First-principles data

Task: estimate the HSE06 hybrid DFT result for Br incorporated on the N sublattice (Br_N) in ScAl₇N₈ [Cm] (an ordered alloy, on the 2a site with 4 Al neighbours at a mean 1.94 Å) (remark: not converged with the cell's size; a charge may not be stable; the host's gap may be too narrow).
Answer: (0/-1) acceptor level above the valence band 5.33 eV and (0/-1) acceptor level below the conduction band 0.02 eV

Q: What does r2SCAN meta-GGA give for Se incorporated on the O sublattice (Se_O) in monoclinic Ga₂O₃ (on the O site with 3 Ga neighbours at a mean 1.91 Å, net spin 0 μB at charge +2 and 1 μB at charge +1) (remark: one charge is never the lowest (negative U); this method missed its lab check)?
A: The (+2/+1) double donor level above the valence band is 0.88 eV and the (+2/+1) double donor level below the conduction band is 2.14 eV.

Q: What does HSE06 hybrid DFT give for a Zr monovacancy (V_Zr) in zircon-type ZrSiO₄ (net spin 1 μB at charge -3 and 0 μB at charge -4) (remark: one charge is never the lowest (negative U))?
A: The (-3/-4) transition level above the valence band is 1.83 eV and the (-3/-4) transition level below the conduction band is 4.62 eV.

Task: estimate the DD-PBE0 on r2SCAN geometries result for interstitial Ti in a-SiN:H with 20 at.% H (mean over cells' lowest sites) (remark: not checked against measurements; the glass is a bond-switching model; this method may prefer other sites).
Answer: (+1/0) donor level above the valence band 3.42 eV

Q: What does HSE06 hybrid DFT give for Au on In's site in InAlP2 [P-4m2] (remark: spin-orbit coupling matters here, and is left out; less sure for a partly filled d or f shell)?
A: The (+1/0) donor level above the valence band is 0.23 eV, the (+1/0) donor level below the conduction band is 2.04 eV, the (0/-1) acceptor level above the valence band is 0.62 eV, the (0/-1) acceptor level below the conduction band is 1.65 eV, the (-1/-2) double acceptor level above the valence band is 1.23 eV and the (-1/-2) double acceptor level below the conduction band is 1.03 eV.

Q: What does r2SCAN with HSE06 band edges + a hydrogenic model with r2SCAN's band mass give for an interstitial Cu atom (Cuᵢ) in MgZnO₂ [Pmc2₁] (an ordered alloy) (remark: a lower state may be missing; less sure for a partly filled d or f shell; the host's gap may be too narrow)?
A: The (+1/0) donor level above the valence band is 3.78 eV and the (+1/0) donor level below the conduction band is 0.08 eV.

Task: estimate the r2SCAN meta-GGA result for a Be–vacancy defect pair (Be_Ga–V_As) in zinc-blende GaAs [F4̄3m] (net spin 0 μB at charge 0 and 1 μB at charge -1, in a metastable form at charge 0) (remark: one charge is never the lowest (negative U); this method missed its lab check).
Answer: (0/-1) acceptor level above the valence band 0.83 eV and (0/-1) acceptor level below the conduction band 0.13 eV

Task: estimate the HSE06 hybrid DFT result for a Ga–Ga defect pair (Ga_Ge–Ga_Ge) in rutile GeO₂ (in its lowest form at each charge) (remark: not checked against measurements).
Answer: (0/-1) acceptor level above the valence band 0.28 eV, pressure derivative of the (0/-1) level position above the valence-band maximum -5 meV/GPa and ∂(E_CBM − ε(0/-1))/∂P 58 meV/GPa

Task: estimate the HSE06 hybrid DFT result for Mg on Hf's site next to a vacancy of O in monoclinic HfO2 [P21/c] (on the O site with 3 Hf neighbours at a mean 2.08 Å, net spin 0 μB at charge 0 and 1 μB at charge -1, in a metastable form at charge 0).
Answer: (0/-1) acceptor level above the valence band 4.42 eV and (0/-1) acceptor level below the conduction band 1.29 eV

Q: What does HSE06 hybrid DFT give for N incorporated on the O sublattice (N_O) in rutile SnO₂ (net spin 1 μB at charge +4 and 2 μB at charge +3, in a metastable form at charge +4) (remark: it has rearranged away from the named sites; the same atoms are lower as another defect; one charge is never the lowest (negative U); an unsure charge correction)?
A: The (+4/+3) transition level above the valence band is 0.89 eV and the (+4/+3) transition level below the conduction band is 1.97 eV.

Task: estimate the HSE06 hybrid DFT result for C on La's site in hexagonal La2O3 [P-3m1] (net spin 1 μB at charge -4 and 0 μB at charge -5) (remark: the same atoms are lower as another defect; an unsure charge correction).
Answer: (-4/-5) transition level above the valence band 4.36 eV and (-4/-5) transition level below the conduction band 0.88 eV

Q: What does r2SCAN with HSE06 band edges give for Nb incorporated on the Ga sublattice (Nb_Ga) in CuAu-ordered GaAlAs₂ (an ordered alloy) (remark: less sure for a partly filled d or f shell; a charge may not be stable)?
A: The (+2/+1) double donor level above the valence band is 0.10 eV and the (+2/+1) double donor level below the conduction band is 1.75 eV.

Task: estimate the HISS result for B on Si's site in Si2N2O [Cmc21] (net spin 2 μB at charge +1 and 1 μB at charge 0) (remark: this method missed its lab check).
Answer: (+1/0) donor level above the valence band 0.71 eV and (+1/0) donor level below the conduction band 6.72 eV

Q: What does HSE06 hybrid DFT give for an Al–In defect pair (Al_Ge–In_Ge) in diamond-cubic Ge (net spin 1 μB at charge -1 and 0 μB at charge -2) (remark: the pair isn't bound at some charges)?
A: The (-1/-2) double acceptor level above the valence band is 0.44 eV and the (-1/-2) double acceptor level below the conduction band is 0.35 eV.

Task: estimate the HSE06 + a hydrogenic model with r2SCAN's band mass result for an interstitial Na atom (Naᵢ) in rhombohedral Bi₂Te₃ (remark: a lower state may be missing; spin-orbit coupling matters here, and is left out; this method missed its lab check).
Answer: (+1/0) donor level above the valence band 0.86 eV and (+1/0) donor level below the conduction band 0.00 eV

Q: What does HSE06 on r2SCAN geometries give for an excess Ag atom in non-crystalline Zr₂Al₂O₇ (mean over cells' lowest sites) (remark: not checked against measurements; a learned potential made the glass)?
A: The (+2/+1) double donor level above the valence band is 1.12 eV.